{"compound": "Fe2 Gd2 I1", "space_group": "P63/mmc", "method": "r2SCAN", "Im ε_inter at ħω = 3 eV": 12, "Im ε_inter at ħω = 5 eV": 6.7}
{"compound": "Cu1 Ni1 Zr1", "space_group": "I4mm", "method": "r2SCAN", "unscreened Drude plasma frequency ħω_p [eV]": 4.29, "minimum Drude plasma frequency over polarization directions [eV]": 3.74, "energy of the lowest plasmon mode [eV]": 14.73, "interband threshold energy E_ib [eV]": 0.50, "percentage of solar radiation absorbed by an opaque slab [%]": 51, "visible light transmittance of a 10 nm film [%]": 19}
{"compound": "Hg5 O10 Re2", "space_group": "P21/c", "method": "HSE06", "calculated VBM–CBM gap [eV]": 2.5}
{"compound": "C16H12O4Sn", "space_group": "P-421c", "system": "119Sn Mössbauer spectrum", "method": "r²SCAN+rVV10", "Sn isomer shift relative to CaSnO3 or SnO2 [mm/s]": 1.03, "Mössbauer quadrupole splitting of tin [mm/s]": -0.13, "V_zz at the Sn nucleus [×10²¹ V/m²]": 1.52, "EFG asymmetry (Sn)": 0.00}
{"compound": "Rb3Ag4Cl9", "space_group": "R-3m", "method": "r²SCAN+rVV10", "calculated VBM–CBM gap [eV]": 0.0}
{"compound": "B1 Br1 Cd1 F4", "space_group": "C2/m", "method": "r²SCAN+rVV10 shifted to the HSE06 gap", "long-wavelength index of refraction": 1.61, "optical permittivity ε_opt": 2.60, "589 nm refractive index": 1.64, "birefringence in the long-wavelength limit": 0.144, "optical birefringence at 589 nm": 0.162, "V_d": 36}
{"compound": "Ca2 Ge2 Rh1 Ru1", "space_group": "P-4m2", "method": "r2SCAN", "real part of the dielectric constant at a wavelength of 633 nm": 2.3, "imaginary part of the dielectric function at 633 nm": 17}
{"compound": "Hf4 N3 Si1", "space_group": "P63/mmc", "method": "r2SCAN", "shortest Hf–N bond length [Å]": 2.23, "shortest Hf–Si bond length [Å]": 2.75}
{"compound": "SrZn2P2", "space_group": "I4/mmm", "method": "r2SCAN", "bulk/shear modulus ratio": 2.82, "v_l [km s⁻¹]": 4.47, "transverse acoustic velocity [km s⁻¹]": 2.19, "mean sound velocity v_m [km s⁻¹]": 2.46, "θ_Debye [K]": 270, "minimum lattice thermal conductivity κ_min [W/(m K)]": 0.67}
{"compound": "Fe2 La1 O12 Sr3 Ta2", "space_group": "P1", "method": "r²SCAN+U", "ΔH_f [eV/atom]": -3.1}
{"compound": "C2 Ga1 Nb4 Sb1", "space_group": "P-6m2", "method": "r2SCAN", "Nb 4d PDOS at E_F (states/eV/Nb atom)": 0.54, "Ga 4s PDOS at E_F (states/eV/Ga atom)": 0.019, "Ga 4p PDOS at E_F (states/eV/Ga atom)": 0.13, "C 2p PDOS at E_F (states/eV/C atom)": 0.071, "Sb 5s PDOS at E_F (states/eV/Sb atom)": 0.033, "Sb 5p PDOS at E_F (states/eV/Sb atom)": 0.11}
{"compound": "O4 S1 Sn1", "space_group": "Pnma", "method": "r²SCAN+rVV10", "shortest S–O bond length [Å]": 1.46, "shortest Sn–O bond length [Å]": 2.24}